DFT results

Q: What does HSE06 on r²SCAN geometries give for a Zn atom (bonded to 4 O; 2.53 Å from the defect) at interstitial H (charge -1; as a hydroxyl; nearest metals Ga at 2.4 Å, Ga at 2.5 Å, Zn at 2.5 Å, Zn at 3.2 Å and In at 3.4 Å) in a-InGaZnO₄ (low density, 4.75 g/cc) (remark: such values missed their lab check; a learned potential made the glass; metals trap two of the electrons, and in HSE06 such forms are almost never as stable as charge +1; includes a lasting rearrangement of the glass)?
A: The ⁶⁷Zn quadrupolar coupling constant C_Q is 23.6 MHz.

Q: What does HSE06-D3(BJ)//r²SCAN+rVV10 give for the reaction Ru(PhEt)(Et-chd) → Ru(PhEt)* + Et-chd (Ru(PhEt)(Et-chd) = (1-ethyl-1,4-cyclohexadiene)(ethylbenzene)ruthenium) at a full inhibitor layer of (dimethylamino)trimethylsilane (bound by SiMe3(NMe2) + H* → SiC3H9* + C2H7N; 2.8 per nm²), less one molecule per cell, on amorphous SiO2 with 4.1 OH per nm² (1.45 nm² cell) (remark: not checked against measurements; a spectator ligand has slipped on or left its metal; one patch of a glass that a learned potential made; the slab has a lower form)?
A: The reaction energy between isolated reactants and isolated products is 1.98 eV.